DFT results

Crystal  Space group  Method  Result
Zn<sub>3</sub>MnS<sub>4</sub>  P3m1, no. 156  r²SCAN shifted to the HSE06 gap  onset of direct absorption at 1 per μm 3.42 eV; calculated onset above band gap 0.02 eV; onset of direct absorption at 10 per μm 3.82 eV; direct absorption at 589 nm 0.00 per μm; efficiency of an ideal solar cell 0.5 μm thick by direct absorption 1.6 %
Y<sub>2</sub>AgZn<sub>3</sub>Al<sub>4</sub>  P-4m2, no. 115  r2SCAN meta-GGA  mean interband ε2 from 800 to 2500 nm 27